First-principles data

A neutral Ge-on-Si antisite in SnSiGe2 in R3m (28-atom cell) was studied in PBE, where its density of states within about 0.4 eV of the Fermi energy equals 0.080 states/eV per atom.